Simulation summary

r2SCAN+rVV10 run on SnBi4Te7 (P-3m1), species: Te finished: energy of decomposition releasing solid tellurium = 0.43 eV per Te atom, relative mass loss Δm/m0 for the first Te removal step = 10.4 %